DFT results

* HfO2 (amorphous, 6.7 surface OH per nm²), C atom (in C7H12HfNO; bonded to 3 H and N; one of 2 alike) of the adsorbed product of the step O-Hf(C5H5)(NMe2)2* + H2O → O-Hf(C5H5)(NMe2)(OH)* + HNMe2 (earlier: HfCp(NMe2)3 binds at O-H and loses NMe2 as HNMe2), coverage 0.84 per nm²: r²SCAN+rVV10 (remark: one small patch, and a learned potential made the glass; the product may have lower forms) shortest bond length C-H 1.09 Å, longest bond length C-H 1.10 Å, bond length C-N 1.44 Å, height above the adsorbate-free surface's top heavy atom 3.0 Å